Calculated properties

Task: estimate the r2SCAN+rVV10 result for amorphous Ge20Si16Sb7Se57 (remark: a learned potential made the glass; this method failed its lab check; its conductivities tend to be low).
Answer: Allen–Feldman thermal conductivity κAF at T = 100 K 0.142 W/m·K, Allen–Feldman thermal conductivity κAF at T = 150 K 0.151 W/m·K, Allen–Feldman thermal conductivity κAF at T = 200 K 0.156 W/m·K, Allen–Feldman thermal conductivity κAF at T = 250 K 0.159 W/m·K, Allen–Feldman thermal conductivity κAF at T = 400 K 0.162 W/m·K and Allen–Feldman thermal conductivity κAF at T = 500 K 0.162 W/m·K